With DFT (r2SCAN), we obtain for Zn$_2$Mg$_{15}$Y$_2$ [R$\bar{3}$m] a unscreened plasma energy of free electrons of 3.31 eV, a least unscreened plasma energy over polarisations of 3.19 eV, a lowest plasmon of 11.04 eV, a plasmonic quality −ε1/ε2 at 633 nm of 0.78, a sunlight absorbed by an opaque piece of 25 % and a daylight through a 10 nm film of 17 %.
Calculations on GdSbO$_4$ [P2$_1$/c] with DFT (r2SCAN) yield a mean spins with what they induce (Gd) of 7 μB.
Calculations on CeLiCsCl$_6$ [P$\bar{3}$1c] with r²SCAN+rVV10 shifted to the HSE06 gap yield an onset of direct absorption at 1 per μm of 3.46 eV, a calculated onset above band gap of 0.17 eV, an onset of direct absorption at 10 per μm of 3.50 eV, a direct absorption at 589 nm of 0.00 per μm and an efficiency of an ideal solar cell 0.5 μm thick by direct absorption of 1.6 %.
With DFT (r2SCAN), we obtain for TlCu2O2(SeO4)2 [C2/m] an elastic constant (C44) of 19.4 GPa, an elastic constant (C55) of 14.7 GPa, an elastic constant (C66) of 18.3 GPa, an elastic constant (C15) of 8.0 GPa, an elastic constant (C25) of 2.8 GPa and an elastic constant (C35) of 2.3 GPa.
With DFT (r2SCAN), we obtain for Ta$_9$Co$_2$Se$_6$ [P$\bar{6}$2m] an electrons per atom (filled shells, Co 3d) of 7.7, a band centre from the Fermi level (filled shells, Co 3d) of -2.82 eV, an electrons per atom (filled shells, Ta 5d) of 4.0, a band centre from the Fermi level (filled shells, Ta 5d) of -2.91 eV, an electrons per atom (filled shells, Se 4p) of 4.4 and a band centre from the Fermi level (filled shells, Se 4p) of -4.71 eV.
With DFT (r2SCAN), we obtain for Pd$_5$TiGe [P4/mmm] an elastic constant (C11) of 253 GPa, an elastic constant (C12) of 147 GPa, an elastic constant (C13) of 139 GPa, an elastic constant (C33) of 248 GPa, an elastic constant (C44) of 83.5 GPa and an elastic constant (C66) of 94.4 GPa.
Calculations on V$_4$TiZr [I$\bar{4}$m2] with DFT (r2SCAN) yield a unscreened plasma energy of free electrons of 2.65 eV, a least unscreened plasma energy over polarisations of 2.54 eV, a lowest plasmon of 9.71 eV, a sunlight absorbed by an opaque piece of 37 %, a daylight through a 10 nm film of 13 % and a width of hyperbolic range of 0.00 eV.
Calculations on AlLa$_3$Te$_6$ [Cmc2$_1$] with r²SCAN+rVV10 yield a bulk over shear modulus of 2.27, a longitudinal sound speed of 3.38 km/s, a transverse sound speed of 1.78 km/s, a mean sound speed of 1.99 km/s, a Debye temperature of 180 K and a minimum lattice thermal conductivity of 0.36 W/(m K).